Computed values

| crystal | symmetry | case | theory | ionization energy [eV] |
|---|---|---|---|---|
| Sn3Se4 | C2/m | (110) surface, 11.5 Å film | DFT-HSE06 | 5.09 |
| In2AsSb | Pmc21 | (110) surface, 11.6 Å film | HSEsol | 5.10 |
| NaAlSi | P4/nmm | (100) surface, film 8.2 angstroms in thickness | DFT-r2SCAN | 3.42 |
| Na₃Sr₃Sb₂Bi | P6̄2m | (101̄0) surface, film 21.3 angstroms in thickness | MS1 | 2.78 |